Calculated properties

Task: estimate the RPBE result for H at the Ir(111)/β-Si3N4(0001) coincidence interface (areal solute density 1/1.60 nm⁻², commensurate 25:3 surface cells, θ = 30°, ε(Si3N4) = 3.2%, 3.2%) (remark: the same calculation in r2SCAN missed its lab check; an idealized interface, with no sites tried inside the Si3N4).
Answer: ΔW_sep per solute atom (Rice-Wang), solute on the Ir fracture surface, negative for embrittlement -0.08 eV

Q: What does hybrid DFT (HSE06) give for F_i in cubic SrTiO3?
A: The closest fluorine–titanium distance, charge state +1 is 2.10 Å and the closest fluorine–titanium distance, charge state -1 is 2.13 Å.

Q: What does optB88-vdW//rev-vdW-DF2 give for CN(ads) on C-precovered Mo(321) with an C areal density of 9.0 × 10^14 cm⁻² (lateral cell area: 1.11 nm²) (remark: the same calculation in rev-vdW-DF2 missed its lab check on clean surfaces; the surface itself rearranges; the layer rearranges into a higher form than its reference, and a lower one may exist; the search may have missed a lower arrangement of the layer; may include a further rebuilding of the surface)?
A: The E_form (ref. CH4(g), NH3(g), H2(g)) is 1.02 eV and the change in adsorption energy relative to the clean surface (positive = weaker binding) is 0.65 eV.

Q: What does rev-vdW-DF2 give for HF* dissociation to F* and H* on δ-Ni2Si(100) with Ni termination (indexed with b < a < c)?
A: The stretched F-H bond length in the TS geometry (bond breaking) is 1.46 Å, the ν_imag of the transition state (magnitude, slab frozen) is 432 cm-1, the net QTAIM charge on the adsorbate in the transition state is -0.50 e and the ZPE difference between transition state and initial state is -0.15 eV.

Q: What does ωB97M-V//ωB97X-D3(BJ) give for gaseous MoCp⁻ (septet, anion of: (cyclopentadienyl)molybdenum)?
A: The electronic energy of the triplet relative to the septet is 0.72 eV.

Task: estimate the hybrid DFT (HSE06) result for Y on Mo's site in 2H-MoTe2 in P63/mmc (remark: a charge may not be stable; not checked against measurements).
Answer: lower end of the stable charge-state range -3 e

Task: estimate the rev-vdW-DF2 result for a 5-atom Al cluster on bare β-Si3N4(0001) (lowest form found, unreacted with the surface) (remark: the same calculation in r2SCAN+rVV10 missed its lab check; a cluster changed between flat and heaped in this method; the surface is metastable, as it has a lower form).
Answer: energy gain per atom on clustering of isolated adatoms (positive if clustering is favourable) -0.27 eV, E/atom above the bulk metal -0.87 eV, per-atom atomization energy of the supported cluster, to free atoms and the bare surface 4.22 eV and E_frag (3 + 2 atoms, fragments adsorbed) -0.40 eV

Q: What does r2SCAN+rVV10 give for the reaction [C2H5O]* + Ru(EtCp)2 → EtCp* + [C2H5O]Ru(EtCp) (Ru(EtCp)2 = bis(ethylcyclopentadienyl)ruthenium) at a full inhibitor layer of ethanol (bound by EtOH → C2H5O* + ½ H2; 4.7 per nm²), less one molecule per cell, on clean (111) facet of Cu (slab cell with a surface area of 1.48 nm²) (remark: not checked against measurements)?
A: The reaction energy from the separated reactants to the separated products is 2.08 eV.